Simulation summary

zinc-blende GaAs [F-43m], C on Ga's site, charge +1, no free-carrier scattering, 1e20 defects/cm³
functional: r2SCAN + T-matrix and Boltzmann transport
remark: this method missed its lab check on dopants that give free carriers; the defect's scattering is probably a little low
relative reduction in κ_ph (300 K): 30 %
defect contribution to the thermal resistivity at 300 K: 10 m K/kW

3C-SiC, C-site Pt (PtC), neutral, defect concentration 1 × 10²⁰ cm⁻³
functional: HSE06 (partly with r2SCAN force constants) + T-matrix and Boltzmann transport
remark: the same calculation in r2SCAN missed its lab check; from a small supercell, whose images affect the defect strongly
relative reduction in κ_ph (300 K): 72 %
defect contribution to the thermal resistivity at 300 K: 4.9 m K/kW

wurtzite AlN [P6₃mc, No. 186], N-site Cl (ClN), charge state 0, optimized geometry with off-center Cl, 1E20 defects/cc, directional average
functional: PBEsol (partly with r2SCAN force constants) + T-matrix and Boltzmann transport
remark: the same calculation in r2SCAN missed its lab check; the change in the bonds probably reaches beyond the atoms calculated
relative reduction in κ_ph (300 K): 73 %
defect contribution to the thermal resistivity at 300 K: 8.7 m K/kW

bixbyite In₂O₃ [Ia3̄, No. 206], In-site Ni (NiIn), In site with S₆ symmetry, charge state +1, free-carrier scattering neglected, defect concentration 1 × 10²⁰ cm⁻³
functional: PBEsol (partly with r2SCAN force constants) + T-matrix and Boltzmann transport
remark: the same calculation in r2SCAN missed its lab check on dopants that give free carriers; the defect's scattering is probably a little low; the change in the bonds probably reaches beyond the atoms calculated
relative reduction in κ_ph (300 K): 7.5 %
defect contribution to the thermal resistivity at 300 K: 6.3 m K/kW

alpha-Al₂O₃, Al-site C (CAl), off-centre C configuration, q = +1, n_def = 1 × 10^20 cm^-3, phonon–electron scattering omitted, directional avg.
functional: r2SCAN + T-matrix and Boltzmann transport
remark: this method missed its lab check on dopants that give free carriers; the defect's scattering is probably a little low
relative reduction in κ_ph (300 K): 23 %
defect contribution to the thermal resistivity at 300 K: 7.7 m K/kW

ZnInGaO4 [R3m], Mg on In's site, ordered model, charge -1, no free-carrier scattering, 1e20 defects/cm³, averaged over directions
functional: HSE06 (partly with r2SCAN force constants) + T-matrix and Boltzmann transport
remark: the same calculation in r2SCAN missed its lab check on dopants that give free carriers; the defect's scattering is probably a little low; the real, disordered material conducts heat much less well; probably a little high, from the phonon mesh
relative reduction in κ_ph (300 K): 8.2 %
defect contribution to the thermal resistivity at 300 K: 3.5 m K/kW

cubic BAs, B-site C (CB), uncharged, spin moment 1 μ_B per defect, 1e20 defects per cm³
functional: PBEsol (partly with r2SCAN force constants) + T-matrix and Boltzmann transport
remark: the same calculation in r2SCAN missed its lab check; leaves out scattering by the defect's spin or reorientation; rough, as its electronic state depends on the k-points; sensitive to a small gap between the defect's levels
relative reduction in κ_ph (300 K): 80 %
defect contribution to the thermal resistivity at 300 K: 3.2 m K/kW

β-Si₃N₄, Si-site Ca (CaSi), defect charge -2, conc. 1E20 cm-3, w/o free-carrier scattering, directional avg.
functional: PBEsol (partly with r2SCAN force constants) + T-matrix and Boltzmann transport
remark: the same calculation in r2SCAN missed its lab check on dopants that give free carriers; the defect's scattering is probably a little low; this method makes the pure crystal's conductivity far too high; a defect's relative effect may be much too large
relative reduction in κ_ph (300 K): 70 %